Computed values

With HISS, we obtain for near-interfacial O_i defect in an a-Al2O3/a-SiO2 stack (distance to interface 2 = 0.9 Å, in a-Al2O3, CN(Al) = 4 at q = +2, CN(Al) = 4 at q = -2) (remark: one site in one model; a metastable level in HSE06; the defect moves or rebonds away from this site; not converged with the cell's size; an unsure charge correction; the same calculation in HSE06 missed its lab check) a (+2/+1) charge transition level above the VBM of amorphous Al2O3 of 1.22 eV.